DFT results

Calculations on VCoPd6 (P4/mmm, No. 123) with DFT (r2SCAN) yield a resistivity–mean free path product along the worst axis of 16.2 ×10⁻¹⁶ Ω m². With DFT (r2SCAN), we obtain for LaCoIn4 (Pmma, No. 51) a resistivity–mean free path product along the worst axis of 69.4 ×10⁻¹⁶ Ω m². Calculations on La2Cu2Si (Cmmm) with DFT (r2SCAN) yield a resistivity–mean free path product along the worst axis of 21.6 ×10⁻¹⁶ Ω m². With DFT (r2SCAN), we obtain for Ba2In6Ga3 (P-62m, No. 189) a resistivity–mean free path product along the worst axis of 39.4 ×10⁻¹⁶ Ω m².